Crystal, Symmetry, System, Method, Remark, Result
orthorhombic Sr4AuZn3, "Pmm2, no. 25", -2% biaxial strain in the (001) plane, PBEsol, -, electronic density of states near the Fermi level (within about 0.2 eV) 0.743 states/eV per atom; direction-averaged in-plane stress σ_ip (positive for tension) -0.848 GPa
Sn5Ge3O8, I4mm, -, TM, -, conduction-band effective mass 0.29 m₀
trigonal Fe2Co3Pt, "P-3m1, no. 164", +2.4% uniaxial strain along [0001], WC, -, electronic density of states near the Fermi level (within about 0.2 eV) 0.856 states/eV per atom; spin polarization P close to the Fermi level -42.57 %; largest on-site spin moment 2.633 μ_B
monoclinic ordered In0.75Al0.25As, "Cm, no. 8", -, HSE06@PBE, -, theoretical minimum direct band gap 0.761 eV
PtMo2Se2Te4, P-6m2, -1% biaxial strain in the (0001) plane, rev-vdW-DF2, -, theoretical electronic band gap 0.00 eV
K4Ca4AsP3, Amm2, -, HSE06, -, ρ_calc 2.094 g/cm^3; mean nearest-neighbour distance 3.008 Å
orthorhombic In5AuSb6, "C222, no. 21", -, r2SCAN, -, E_form -0.14 eV/atom
orthorhombic Li2MnAlO4, "Pmn2_1, no. 31", -, HSE06, -, largest on-site spin moment 3.665 μ_B
tetragonal Sr2Sc2O5, "P4/mmm, no. 123", -1.5% biaxial strain in the (100) plane, DD-r2SCANH, -, theoretical electronic band gap 4.57 eV
SrAgAl3Ga3, P4mm, -1.5% biaxial strain in the (100) plane, r2SCAN, -, V/N 20.0 Å3/atom
rhombohedral LiSc4Ir2, "R-3m, no. 166", -, PET-OMat-S (machine-learned potential), -, C44 33.11 GPa; Voigt-Reuss-Hill Poisson ratio ν_VRH 0.386; longitudinal wave velocity of the polycrystalline aggregate 4.239 km s⁻¹; polycrystalline transverse sound velocity 1.829 km s⁻¹; Debye temperature from elastic constants 229.3 K
orthorhombic K2CdSiTe4, "Fmm2, no. 42", -, PET-MAD-S 1.6 (machine-learned potential), -, E_form -0.75 eV/atom
orthorhombic NdNiAl2, "Cmcm, no. 63", +1% uniaxial strain along [001], PBEsol, "doubtful: the run may have ended in a false, metastable or unconverged electronic or spin state", electronic density of states near the Fermi level (within about 0.2 eV) 2.154 states/eV per atom; spin polarization P close to the Fermi level 72.63 %; largest on-site spin moment 3.120 μ_B
MnFe8Co2Ni, Pmm2, on the lattice of MnFe8Pt2Ni, HSE12, -, net magnetization 2.70 μB/atom
rhombohedral Ba3PtPd8, "R-3m, no. 166", -, AM05, -, electronic density of states near the Fermi level (within about 0.4 eV) 0.669 states/eV per atom
CaZn2O3, P3m1, -, MACE-MPA-0+D3(BJ) (machine-learned potential), -, C11 142.5 GPa; C12 90.92 GPa; C13 72.08 GPa; C33 175.8 GPa; C44 -7.37 GPa